Computed values

Compound & Symmetry & Case & Functional & Remark & Electronic DOS in a window of about ±0.4 eV centered on the Fermi energy [states/eV per atom] \\
\hline
orthorhombic MoNiCuAl & Pmmm & - & DFT (PBEsol) & - & 0.959 \\
Na2H & P-3m1 & neutral H interstitial, 27-atom cell & DFT (PBE) & - & 0.185 \\
monoclinic NbSSe & Pm & V_Nb[0] (next to 4 S and 2 Se), calculated in a cell of 36 atoms & r2SCAN+D3(BJ) & doubtful & 0.479 \\
tetragonal ordered Cs0.5Rb0.5 & P4/mmm & V_Cs[0], calculated in a cell of 32 atoms & DFT (PBE) & - & 1.030 \\